Simulation summary

crystal & symmetry & theory & remark & result \\
\hline
RuFeSrO6 & P-31m & GGA-PBEsol & doubtful: the run may have ended in a false, metastable or unconverged electronic or spin state & electronic DOS in a window of about ±0.4 eV centered on the Fermi energy 0.441 states/eV per atom; spin polarisation of the electronic states near the Fermi level -20.32 % \\
MgSe2 & R-3m & WC & - & volume per atom 24.6 A^3/atom \\